Al in Fm$\bar{3}$m, under a constant hydrostatic tension of 2 GPa, in tension along [100], other stresses relaxed, stress and strain counted from the hydrostatic state by r2SCAN meta-GGA (remark: past the first instability in r2SCAN) -> strain enthalpy at 20% tensile strain 133.3 meV per atom, strain enthalpy at 22.5% tensile strain 161.6 meV per atom, strain enthalpy at 25% tensile strain 191.3 meV per atom, strain enthalpy at 27.5% tensile strain 222.0 meV per atom, strain enthalpy at 30% tensile strain 253.0 meV per atom, strain enthalpy at 32.5% tensile strain 283.9 meV per atom
TaN in P$\bar{6}$m2, WC-type structure, under a constant hydrostatic tension of 2 GPa, in tension along [0001], other stresses relaxed, stress and strain counted from the hydrostatic state by r2SCAN meta-GGA (remark: past the first instability in r2SCAN) -> strain enthalpy at 17.5% tensile strain 624.7 meV per atom, strain enthalpy at 20% tensile strain 785.6 meV per atom, strain enthalpy at 22.5% tensile strain 957.0 meV per atom, strain enthalpy at 25% tensile strain 1137.0 meV per atom, strain enthalpy at 27.5% tensile strain 1323.5 meV per atom, strain enthalpy at 30% tensile strain 1514.6 meV per atom
InP in F$\bar{4}$3m, under a constant hydrostatic pressure of 4 GPa, in tension along [111], other stresses relaxed, stress and strain counted from the hydrostatic state by r2SCAN meta-GGA -> strain enthalpy at 15% tensile strain 188.7 meV per atom
Ge in Fd$\bar{3}$m, under a constant hydrostatic tension of 2 GPa, in tension along [100], other stresses relaxed, stress and strain counted from the hydrostatic state by r2SCAN meta-GGA -> strain enthalpy at 30% tensile strain 469.3 meV per atom, strain enthalpy at 32.5% tensile strain 522.8 meV per atom
TiN in Fm$\bar{3}$m, under a constant hydrostatic tension of 2 GPa, in tension along [111], other stresses relaxed, stress and strain counted from the hydrostatic state by r2SCAN meta-GGA -> strain enthalpy at 1% tensile strain 1.4 meV per atom, strain enthalpy at 2.5% tensile strain 8.3 meV per atom, strain enthalpy at 5% tensile strain 32.5 meV per atom, strain enthalpy at 7.5% tensile strain 71.7 meV per atom, strain enthalpy at 10% tensile strain 124.9 meV per atom, strain enthalpy at 12.5% tensile strain 191.3 meV per atom
Co in P6$_3$/mmc, under a constant hydrostatic pressure of 4 GPa, in tension along [2-1-10], other stresses relaxed, stress and strain counted from the hydrostatic state by GGA-PBEsol -> strain enthalpy at 10% tensile strain 62.6 meV per atom
GaAs in F-43m, under a constant hydrostatic pressure of 4 GPa, in tension along [100], other stresses relaxed, stress and strain counted from the hydrostatic state by r2SCAN meta-GGA -> strain enthalpy at 30% tensile strain 524.7 meV per atom, strain enthalpy at 32.5% tensile strain 594.1 meV per atom
NiAl in Pm$\bar{3}$m, under a constant hydrostatic pressure of 8 GPa, in tension along [100], other stresses relaxed, stress and strain counted from the hydrostatic state by r2SCAN meta-GGA (remark: past the first instability in r2SCAN) -> strain enthalpy at 55% tensile strain 743.9 meV per atom, strain enthalpy at 57.5% tensile strain 814.7 meV per atom, strain enthalpy at 60% tensile strain 886.4 meV per atom, strain enthalpy at 62.5% tensile strain 958.5 meV per atom, strain enthalpy at 65% tensile strain 1030.7 meV per atom, strain enthalpy at 67.5% tensile strain 1102.0 meV per atom
Ir in Fm$\bar{3}$m, under a constant hydrostatic pressure of 8 GPa, in shear on (111) along [11-2], other stresses relaxed, stress and strain counted from the hydrostatic state by r2SCAN meta-GGA (remark: past the first instability in r2SCAN) -> ΔH$_{strain}$ at 12.2% shear strain 127.5 meV per atom, ΔH$_{strain}$ at 14% shear strain 159.7 meV per atom, ΔH$_{strain}$ at 15.2% shear strain 182.8 meV per atom, ΔH$_{strain}$ at 17.5% shear strain 224.5 meV per atom, ΔH$_{strain}$ at 21% shear strain 282.3 meV per atom
Ta in Im$\bar{3}$m, under a constant hydrostatic tension of 2 GPa, in tension along [100], other stresses relaxed, stress and strain counted from the hydrostatic state by r2SCAN meta-GGA -> strain enthalpy at 15% tensile strain 127.9 meV per atom, strain enthalpy at 16.4% tensile strain 146.8 meV per atom, strain enthalpy at 17.5% tensile strain 161.5 meV per atom, strain enthalpy at 18.1% tensile strain 169.5 meV per atom, strain enthalpy at 18.8% tensile strain 177.4 meV per atom, strain enthalpy at 20% tensile strain 192.2 meV per atom
MoSi$_2$ in I4/mmm, C11b structure, under a constant hydrostatic pressure of 4 GPa, in shear on (110) along [1-11], other stresses relaxed, stress and strain counted from the hydrostatic state by r2SCAN meta-GGA -> ΔH$_{strain}$ at 21% shear strain 317.8 meV per atom, ΔH$_{strain}$ at 24.5% shear strain 409.7 meV per atom, ΔH$_{strain}$ at 28% shear strain 502.4 meV per atom, ΔH$_{strain}$ at 31.5% shear strain 590.7 meV per atom